Calculated properties

At the r²SCAN level, RaSrPb₂O₆ [Pmc2₁] shows an electron effective mass for density of states calculations of 0.60 m_0, an effective density of states in the conduction band at room temperature of 1.2e+19 per cm³, a ΔE to next CB of 2.24 eV, an effective mass of holes of 2.0 m_0, a valence band DOS mass of 6.1 m_0 and an effective density of states in the valence band at room temperature of 3.7e+20 per cm³.

At the r²SCAN level, Li4GdSbO6 [C2] shows a formation energy relative to the convex hull of 60 meV per atom, a cohesion energy of 4.82 eV atom⁻¹, a crystallographic density Dx of 5.07 g/cm3 and a ΔEf with SOC of -2.320 eV atom⁻¹.

According to r²SCAN, Zr₂Pd₃Au₂ [C2/m] has a density of states at the Fermi level with spin-orbit coupling of 0.37 per eV per atom.

At the r²SCAN level, Ca2Ag2F7 [C2/m] shows an ωp of 0.39 eV, an RMS Fermi velocity of 0.66 ×10⁵ m/s, a ρ0λ product of 237 ×10⁻¹⁶ Ω m², a lowest Drude plasma frequency of 0.20 eV, a maximum plasma energy ħω_p of 0.46 eV and a resistivity–mean free path product along the best axis of 170 ×10⁻¹⁶ Ω m².